First-principles data

Compound	Symmetry	Method	Calculated E_gap [eV]
CsNa5Bi2	P3m1	HSE03	0.00
C₅Si₃Ti₂	No. 119	HSE	1.07